DFT results

r²SCAN predicts that O-deficient site (V_O) with added H close to the a-Al2O3/a-InGaZn4O7 interface (0.1 Å into the amorphous Al2O3 from interface 1) (remark: one site in one model; one charge is only metastable; the passivant doesn't stay bonded at the defect; a nearby site is lower; a lower state of another sort isn't counted; includes a wider rearrangement of the stack; its depth differs with its charge; the same calculation in HSE06 missed its lab check) has a transition level above valence band of amorphous InGaZn4O7 (+3/+2) of 2.70 eV.